Computed values

AlScGa6N8 (C2/m) was studied in DFT-PBEsol (remark: doubtful), where its hole mass (harmonic mean over directions) equals 0.451 m_e. Within mBJ, monoclinic LuYSi2O7 (#15) is found to have a hole mass (harmonic mean over directions) of 3.175 m_e. rhombohedral ordered Sn0.75Si0.25O2 (#148) (+1% uniaxial strain along [11-20]) was studied in vdW-DF-cx (remark: doubtful), where its hole mass (harmonic mean over directions) equals 2.139 m_e. Ga3P2As (P3m1) (+4.5% shear strain between [11-20] and [0001]) was studied in DFT-PBEsol, where its hole mass (harmonic mean over directions) equals 0.169 m_e, its energy relative to the unstrained cell equals 5.817 meV/atom and its shear stress equals 1.980 GPa. h-boron nitride (#194) (at 4.5 GPa) was studied in DFT-r2SCAN (remark: doubtful), where its hole mass (harmonic mean over directions) equals 0.911 m_e. Within DFT-PBEsol, tetragonal ordered LiIn0.5Al0.5S2 (#82) is found to have a hole mass (harmonic mean over directions) of 0.703 m_e. Within revPBE, tetragonal NaAuRe2O8 (#82) (remark: doubtful) is found to have a hole mass (harmonic mean over directions) of 3.110 m_e. Within DFT-r2SCAN, trigonal TiSiC2 (#156) (remark: doubtful) is found to have a hole mass (harmonic mean over directions) of 0.773 m_e. Within GLLB-SC, elpasolite cesium sodium indium chloride (-0.8% biaxial strain in the (001) plane) (remark: doubtful) is found to have a hole mass (harmonic mean over directions) of 1.875 m_e. monoclinic ordered GeS0.5Se0.25Te0.25 (#6) (-1% biaxial strain in the (001) plane) was studied in rev-vdW-DF2, where its hole mass (harmonic mean over directions) equals 0.538 m_e, its energy relative to the unstrained cell equals 1.365 meV/atom and its mean in-plane stress, positive in tension equals -0.922 GPa. YLuAl2O6 (I-42m) was studied in DFT-PBE, where its hole mass (harmonic mean over directions) equals 1.002 m_e. Within DFT-PBE, cubic CaZrO3 (calcium zirconate) (#221) (on the lattice of CaTiO3) (remark: doubtful) is found to have a hole mass (harmonic mean over directions) of 0.567 m_e. rhombohedral CaSnO3 (calcium stannate) (#148) was studied in RPBE (remark: doubtful), where its hole mass (harmonic mean over directions) equals 2.496 m_e. Within DFT (LDA), trigonal PbHgSe2 (#156) is found to have a hole mass (harmonic mean over directions) of 0.435 m_e. Within vdW-DF-cx, HfZr3S8 (P-4m2) is found to have a hole mass (harmonic mean over directions) of 0.369 m_e. orthorhombic MgGeAs2 (magnesium germanium arsenide) (#33) was studied in DFT-r2SCAN, where its hole mass (harmonic mean over directions) equals 0.245 m_e. Within DFT-PBEsol, hexagonal Cs3AuS (#194) is found to have a hole mass (harmonic mean over directions) of 3.463 m_e. orthorhombic ZrO2 (zirconia) (#29) (-1% biaxial strain in the (001) plane) was studied in DFT-r2SCAN, where its hole mass (harmonic mean over directions) equals 1.995 m_e, its energy relative to the unstrained cell equals 3.687 meV/atom and its mean in-plane stress, positive in tension equals -4.793 GPa. Within AM05, cubic VFeP (#216) (remark: doubtful: the gap is so narrow that the bands may be inverted) is found to have a hole mass (harmonic mean over directions) of 0.988 m_e. Within DFT-PBE, orthorhombic SnCaHf2O6 (#38) is found to have a hole mass (harmonic mean over directions) of 1.756 m_e. Within rev-vdW-DF2, orthorhombic ordered W0.25Mo0.75S2 (#25) (+3% biaxial strain in the (010) plane, other dimensions held) is found to have a hole mass (harmonic mean over directions) of 0.678 m_e, an energy relative to the unstrained cell of 25.88 meV/atom and a mean in-plane stress, positive in tension of 7.501 GPa. tetragonal ScBa2TaO6 (#123) was studied in DFT (LDA) (remark: doubtful), where its hole mass (harmonic mean over directions) equals 0.787 m_e. monoclinic Al2B3N3P2 (#8) (at 5 GPa) was studied in DFT-PBE, where its hole mass (harmonic mean over directions) equals 0.441 m_e. Within PBE+D3(BJ), trigonal ordered Hg0.25Zn0.75S (#156) is found to have a hole mass (harmonic mean over directions) of 0.425 m_e.